1. Ba8As4OF2 in I4/mmm: r2SCAN+rVV10 energy separation ΔE to the next valence band 0.00 eV
2. triclinic C11H14AuCl4NOS in P-1: r2SCAN+rVV10 energy separation ΔE to the next valence band 0.00 eV
3. ThPa2O7 in R-3m: r2SCAN meta-GGA energy separation ΔE to the next valence band 0.32 eV
4. tetragonal SnGeSi2 in I-42d: r2SCAN meta-GGA energy separation ΔE to the next valence band 0.00 eV
5. TlSbO3 in P6322: r2SCAN+rVV10 energy separation ΔE to the next valence band 0.57 eV
6. tetragonal Rb2ThBr5Cl in I4mm: r2SCAN+rVV10 energy separation ΔE to the next valence band 0.01 eV
7. monoclinic C16H17ClO6 in C2: r2SCAN+rVV10 energy separation ΔE to the next valence band 0.01 eV
8. monoclinic Na3Nd2TbSe6 in C2/m: r2SCAN+rVV10 energy separation ΔE to the next valence band 0.00 eV
9. tetragonal CsRb2Mg2Cl7 in I4/mmm: r2SCAN+rVV10 energy separation ΔE to the next valence band 0.00 eV
10. orthorhombic C8H9IO2 in Cmc2_1: r2SCAN+rVV10 energy separation ΔE to the next valence band 0.12 eV
11. Cs2Li2TiS4 in P42/mcm: r2SCAN+rVV10 energy separation ΔE to the next valence band 0.14 eV
12. monoclinic CuAuSe2S2 in P2_1/m: r2SCAN meta-GGA energy separation ΔE to the next valence band 0.09 eV